Calculated properties

DD-PBE0 on HSE06 geometries gives chlorine replacing oxygen in cubic Y2O3 in Ia-3 (charge -1, spin 1, about C1 symmetry, nucleus: Y with 6 O at 2.23 to 2.37 Å, 3.53 Å from the atom with the most spin, mean of 2 alike) (remark: hardly checked against measurements for such a metal; the orbital term is left out, and may be large; the isotropic part lacks core polarization) an isotropic ⁸⁹Y hyperfine coupling a of -12.7 MHz and an axial ⁸⁹Y hyperfine coupling b (A∥ = a + 2b) of -1.67 MHz.

transition-state theory on rev-vdW-DF2//r2SCAN+rVV10 predicts that the reaction SH* → S* + H* (decomposition of an adsorbed fragment; the group's H moves to a surface As atom that is three or more bonds from its site, and its S atom bonds to a surface Ga atom that is two bonds from its site) at a threefold atom at the trench's edge and the dimer atom that it bears (Ga-SH and As-H) on otherwise clean GaAs(001)-β2(2×4) (2.55 nm² cell) (remark: r2SCAN+rVV10 missed its lab check on barriers) has a log10 of the rate constant of crossing the barrier in s⁻¹ (400 °C) of 5.8, a log10 of the rate constant of crossing the barrier in s⁻¹ (550 °C) of 6.8 and a log10 of the rate constant of crossing the barrier in s⁻¹ (700 °C) of 7.6.

PBE0-D3(BJ)//ωB97X-D3(BJ) predicts that the reactant complex (RC) for the ligand-exchange reaction Sc(CH3)2Br + Al(CH3)3 → Sc(CH3)3 + Al(CH3)2Br in the gas phase (calculated as a singlet) (remark: not checked against measurements) has an enthalpy at 298 K relative to the separated reactants of -178.3 kJ/mol.

r2SCAN+rVV10 predicts that the reaction Mg-O + HF → Mg-F + H-O of one molecule with one Mg-O bond in non-crystalline CaMgSi2O6 (at one 1.97 Å bond picked as typical, with the attacked Mg bonded to 4 O, and the leaving O to 1 Si and 2 Mg at angles of 112° and 125° to the bond, before the molecule comes) (remark: a learned potential made the glass) has a Bader charge of the attacked Mg of 1.68 e and a Bader charge of the leaving O of -1.64 e.